DFT results

The reaction [C4H6O2]H* + RuO4 → [C4H6O2]ORuO2(OH)* at a full inhibitor layer of butanoic acid (bound by nPrCOOH + OH* → C4H7O2* + H2O; 3.4 per nm²), less one molecule per cell, on amorphous SiO2 with 4.1 OH per nm² (1.45 nm² cell) was studied in HSE06-D3(BJ)//r2SCAN+rVV10 (remark: not checked against measurements; its electronic state is in doubt; one patch of a glass that a learned potential made; the slab has a lower form), where its apparent activation energy relative to the separated reactants equals 0.60 eV and its ΔE‡ (from the adsorbed state) equals 1.11 eV.
Within rev-vdW-DF2//r2SCAN+rVV10, the reaction N-H* + Hf(NMe2)4 → N-Hf(NMe2)3* + HNMe2 (Hf(NMe2)4 = tetrakis(dimethylamido)hafnium) at a full inhibitor layer of dichlorodimethylsilane (bound by SiMe2Cl2 + H* → SiC2H6Cl* + HCl; 2.6 per nm²), less one molecule per cell, on amorphous Si3N4 with surface densities of 4.3 NH2 and 4.3 NH per nm² (1.16 nm² of surface per supercell) (remark: not checked against measurements; its edge-sharing tetrahedra may be unusually reactive; one patch of a glass that a learned potential made; the slab has a lower form) is found to have an apparent activation energy relative to the separated reactants of 0.31 eV, a ΔE‡ (from the adsorbed state) of 1.08 eV, a ΔE‡ shift of the TS level by the inhibitor (inhibited − uninhibited, best site on each) of 0.95 eV, a reaction energy from the separated reactants to the adsorbed products of -0.74 eV and a reaction energy including product desorption, relative to the separated reactants of -0.41 eV.